With DFT-PBE, we obtain for Au4CoIn2Sn [Pmm2, no. 25] a net magnetization of 0.25 μB/atom.

With DFT-PBEsol, we obtain for WMoN2 [P3m1, no. 156] an average DOS within approximately ±0.4 eV of the Fermi level of 0.460 states/eV per atom and a total energy with respect to the P-6m2 configuration with 12% unlike-atom pairs of -1.296 meV/atom.

With RPBE, we obtain for LaLuAl2O6 [R32] (+2.4% biaxial strain in the (0001) plane) a calculated band gap Eg of 4.85 eV.

With DFT-r2SCAN, we obtain for IrCoGeSi [P21] (+1% uniaxial strain along [001]) a unit cell dimension a of 4.582 Å, a length of lattice vector b of 4.699 Å, a c of 4.805 Å, a mass density of 11.30 g/cm³, a mean nearest-neighbour distance of 2.322 Å and a minimum first-shell coordination distance d_min of Si of 2.293 Å.

Calculations on GdN [Fm-3m] (+0.5% biaxial strain in the (110) plane) with DFT-PBE yield a net magnetization of 3.50 μB/atom. In the lab, unstrained GdN (Fm-3m) shows a saturation moment per atom of 3.5 μB.

With GLLB-SC, we obtain for Ge2As2Te5 [P-3m1, no. 164] a CBM effective mass of 0.09 m₀.

With HSE06@PBE, we obtain for Ga2AlP3 [I-4m2] (+1% biaxial strain in the (110) plane) a calculated band gap Eg of 2.14 eV.

With PET-OMat-S (machine-learned potential), we obtain for Cs2AgAlBr6 [Fm-3m, no. 225] a Voigt–Reuss–Hill shear modulus of 5.85 GPa, a VRH Young's modulus of 16.11 GPa, a C11 of 25.25 GPa, a C12 of 20.28 GPa, a C44 of 10.23 GPa and a ν_VRH of 0.378.

Calculations on thorium hexaboride [Pm-3m, no. 221] (+1.6% (001) biaxial strain) with DFT-r2SCAN yield an average DOS within approximately ±0.2 eV of the Fermi level of 0.224 states/eV per atom, an E_strain of 8.590 meV/atom and an average of the two in-plane principal stresses (tension taken as positive) of 8.370 GPa.

Calculations on spinel MgIn2O4 [Fd-3m] (at 10 GPa) with GLLB-SC yield a calculated minimum vertical band gap of 4.621 eV.

With DFT-PBEsol, we obtain for SrHg [Cmcm, no. 63] (fixed SrPb cell) an average DOS within approximately ±0.2 eV of the Fermi level of 0.888 states/eV per atom and a Fermi velocity averaged over the Fermi surface of 3.613 10⁵ m/s.

Calculations on TaNbMo2Ir4Si4 [Pm] (-1.6% biaxial strain in the (001) plane) with PET-OMat-S (machine-learned potential) yield a V/N of 14.4 Å3/atom.